First-principles data

ZnCdSi2As4 (I-4, #82)
functional: GGA-PBEsol
elastic constant C13: 55.23 GPa
elastic constant C33: 99.60 GPa
elastic constant C44: 49.95 GPa
Poisson's ratio (Hill average): 0.275
longitudinal speed of sound in a polycrystal: 4.963 km/s
transverse speed of sound in a polycrystal: 2.764 km/s

CdAlSiN3 (P21, #4), -1.5% equibiaxial strain in (100)
functional: r²SCAN
energy relative to the unstrained cell: 6.120 meV/atom
mean in-plane stress, positive in tension: -5.793 GPa

CsBeAs (P-6m2, #187)
functional: GGA-PBEsol
remark: doubtful
mean electronic relative permittivity: 7.788
long-wavelength refractive index (mean over directions): 2.791

3C-SiC, [110]–[001] shear strain: +0.75%
functional: r²SCAN
lowest optical phonon at the zone centre (negative if imaginary): 793.9 cm⁻¹
mean electronic relative permittivity: 6.522
long-wavelength refractive index (mean over directions): 2.554
lab value: unstrained SiC (3C, F-43m): electronic permittivity = 6.52 (300 K); unstrained SiC (zincblende, F-43m): refractive index = 2.6

B4 MgSe
functional: HSE
calculated band gap: 3.7 eV
lab value: MgSe (zinc blende, F-43m): band gap = 4.05 eV (300 K)

CoAl3 (P4/mmm)
functional: AM05
density of states within about 0.2 eV of the Fermi level: 0.468 states/eV per atom
mean Fermi velocity: 5.634 10⁵ m/s

KNaHgTe2 (I-4m2, #119)
functional: HSE
remark: doubtful: two programs disagree under PBEsol
calculated band gap: 0.9 eV

KNaIn2I4 (P2/m, #10)
functional: r²SCAN
volume: 41 Å³/atom